Calculated properties

Within BEEF-vdW, Ta5NbC6 [P-3m1, trigonal] is found to have an average DOS within approximately ±0.4 eV of the Fermi level of 0.301 states/eV per atom.
Within HSE06, Sn_Al in TiCu2Al [Fm-3m, cubic] (1 in 8) is found to have an average DOS within approximately ±0.4 eV of the Fermi level of 0.347 states/eV per atom.
Within r2SCAN, AuInSb [F-43m, cubic] is found to have a lattice constant a of 6.719 Å, a density ρ of 9.495 g/cm3, a mean nearest-neighbour distance of 2.909 Å and a smallest interatomic separation of 2.909 Å.
Within PBEsol, the (0 0 1) facet of NaCl-type ScAs (13.5 Å film) is found to have a WF of 4.36 eV.